[TPSS] Sc2AsS (C2/m): density of states within about 0.4 eV of the Fermi energy = 0.403 states/eV per atom
[HSE06] rhombohedral PdNi (R-3m, #166): density of states within about 0.4 eV of the Fermi energy = 0.351 states/eV per atom, spin polarization near EF = -34.61 %, largest on-site spin moment = 1.177 μ_B
[HISS] orthorhombic Zr2Ta2SiGe (Imma, #74): density of states within about 0.4 eV of the Fermi energy = 0.306 states/eV per atom, Γ-point frequency of the computational cell's topmost phonon branch = 360.1 cm^-1
[HSE06] cubic CdHg3O4 (Pm-3m, #221): density of states within about 0.4 eV of the Fermi energy = 0.216 states/eV per atom, Γ-point frequency of the computational cell's topmost phonon branch = 342.7 cm^-1